Ag5Ba2LaS6 (C2/m), at 300 K by r2SCAN -> median free path (heat carriers) 7.4 nm, median speed (heat carriers) 1.7 km/s, median lifetime (heat carriers) 4.5 ps
H6Li2O6Sn (P21/c) by r2SCAN -> vibrational free energy (50 K) 169 meV/atom, vibrational free energy (100 K) 168 meV/atom, vibrational free energy (200 K) 162 meV/atom, vibrational free energy (298 K) 152 meV/atom, vibrational free energy (600 K) 95 meV/atom, vibrational free energy (1000 K) -27 meV/atom
GeO5Sr3 (I4cm) by r2SCAN -> highest polar longitudinal frequency 825 cm-1
Li2HfO3 (C2/c), electrons by HSE06+SOC -> highest power factor over relaxation time (with a coefficient of at least 100 microvolt per K, 300 K) 5.1 ×10¹⁰ W/(m K² s)
Mg2SnVO6 (P1), at 600 K by r2SCAN+U -> frequency below which heat is carried (50%) 78 cm-1, frequency below which heat is carried (90%) 229 cm-1
BaGaO6Te (P-31c) by r2SCAN -> rms displacement at 298 K (O, c) 0.114 Å, rms displacement at 298 K (O, perpendicular to c) 0.103 Å
Bi2MgPt2Zr (I-42d) by r2SCAN -> mean phonon frequency (Mg) 198 cm-1, mean phonon frequency (Zr) 173 cm-1, mean phonon frequency (Pt) 103 cm-1, mean phonon frequency (Bi) 104 cm-1
Br9Cs3Mo2 (P63/mmc) by r2SCAN+U+rVV10 -> mean phonon frequency (Cs) 52 cm-1, mean phonon frequency (Mo) 175 cm-1, mean phonon frequency (Br) 106 cm-1
CuGaTe4Zn2 (I-42m) by r2SCAN+rVV10 -> calculated band gap 1.18 eV
Ga2S3 (I41md) by r2SCAN -> refractive indices for light polarised (across c) 2.180, refractive indices for light polarised (along c) 2.135
Ca2Al2SiO7 (P21) by r2SCAN (remark: signs depend on the cell's orientation) -> ions' part of the Pockels coefficient (r43) 0.34 pm/V, ions' part of the Pockels coefficient (r52) -0.20 pm/V, ions' part of the Pockels coefficient (r12) -0.15 pm/V, ions' part of the Pockels coefficient (r32) -0.28 pm/V, ions' part of the Pockels coefficient (r63) -0.10 pm/V, ions' part of the Pockels coefficient (r41) -0.08 pm/V
O6TeY2 (P212121) by r2SCAN -> rms displacement at 298 K (O, a) 0.083 Å, rms displacement at 298 K (O, b) 0.083 Å, rms displacement at 298 K (O, c) 0.079 Å